First-principles data

According to LDA, potassium perchlorate [#62] has a total (electronic + ionic) dielectric constant of 6. As measured, it has a static permittivity of 5.9 (298 K, at 2 MHz).